Computed values

Calculations on the gas-phase dissociation SnMe(OH)2⁺ → SnMe(OH)⁺ + OH with ωB97M-V//ωB97X-D3(BJ) (remark: not checked against measurements) yield a ΔE of dissociation at 0 K of 3.42 eV.
Calculations on an O atom (bonded to 1 In and 2 Ga; 2.64 Å from the defect) at an O vacancy holding one H (charge -1; as H on metal; the missing O was bonded to 2 In and 2 Ga; nearest metals Ga at 2.1 Å, In at 2.4 Å, Ga at 2.4 Å, In at 2.8 Å and In at 3.2 Å) in amorphous InGaZnO4 (cooled at 270 K/ps) with r2SCAN (remark: such values missed their lab check; a learned potential made the glass; it may ionize in a larger cell; metals trap two of the electrons, and in HSE06 such forms are almost never as stable as charge +1; includes a lasting rearrangement of the glass) yield a NQCC C_Q for ¹⁷O of 5.05 MHz and an electric-field-gradient (EFG) asymmetry η of 0.18.
Calculations on a free-standing β-Ga₂O₃ (001) slab (C2/m phase) with 5 cation layers (orientation given in the axes of a 12.2 × 3.0 × 5.8 Å cell, both faces clean) with r²SCAN+rVV10 (remark: not checked against measurements; the k-mesh can miss a band edge) yield an E_EA from the bulk CB edge on the high-vacuum-level side of the film of 5.65 eV and an electron affinity χ of the lower-E_vac face, referenced to the bulk conduction band minimum of 5.50 eV.
Calculations on the Nᵢ–Nᵢ pair in m-HfO₂ (charge +1, spin 1/2, about C1 symmetry, nucleus: O with 3 Hf at 2.04 to 2.12 Å, 2.53 Å from the atom with the most spin) with DD-PBE0 on HSE06 geometries (remark: this charge is never the stable one; the sign means little, as η is near 1) yield a ¹⁷O nuclear quadrupole coupling e²Qq/h of -0.92 MHz.
With r²SCAN+rVV10, we obtain for tetragonal ZrO₂:La,Nb (P42/nmc, 6.25% La and 6.25% Nb relative to all cations) (ε_xx = ε_yy = -2% referred to the polar phase's (001) plane, this phase's own lowest-energy orientation, one SQS realization, Zr₂₈La₂Nb₂O₆₄) a CN_eff(O) of 3.2 and a mean O bond length of 2.140 Å.
Calculations on the aqueous cleavage of the Si-C bond of SiF3-CH3 (a cluster model of a low-k organosilicate) by HF (3 further explicit waters, etchant at 1 mol/L, associative path) with ωB97M-V/SMD//B3LYP-D4 (remark: this method missed its lab check) yield a relative electronic energy of the pre-reactive complex (separated reactants set to zero) of -14.4 kJ/mol, a TS1 electronic energy relative to infinitely separated reactants (Si-F bond forming, 2 H transfers) of -5.5 kJ/mol, an electronic energy of the adduct intermediate relative to the separated reactants of -31.2 kJ/mol, an electronic energy of the second transition state relative to the separated reactants (Si-O forms, Si-C breaks and 2 H transfers) of 93.7 kJ/mol and a ΔE_elec of the product complex vs. separated reactants of -121.3 kJ/mol.
Calculations on the gas-phase reaction Ti(NMe2)2 → Ti(NMe2) + NMe2 with a collision-limit estimate on CCSD(T)//PBE0-D3(BJ) (remark: not checked against measurements; the program warned about an electronic state) yield an upper-bound log10 k(p→∞) at 200 °C, with k in s⁻¹ of -21.3, an upper-bound log10 k(p→∞) at 300 °C, with k in s⁻¹ of -14.2 and an upper-bound log10 k(p→∞) at 400 °C, with k in s⁻¹ of -9.2.
Calculations on Ge–H bond scission by OH⁻(aq) in the GeH(GeH₃)₂-H cluster model of germanium (no further explicit waters, etchant at 1 mol/L, direct path with no adduct) with ωB97M-V/C-PCM//B3LYP-D4 (remark: this method missed its lab check; rough, as its top isn't a saddle; with so few waters the separated reactants lie too high, so the etchant seems too reactive; ωB97M-V's barriers for Ge and SiGe are far above those from measured etch rates) yield an activation free energy at 25 °C (largest rise from the reactants or any earlier minimum) of 46.6 kJ/mol and a lg(k/s⁻¹) per bond from Eyring theory at 25 °C and c(etchant) = 1 mol/L of 4.6.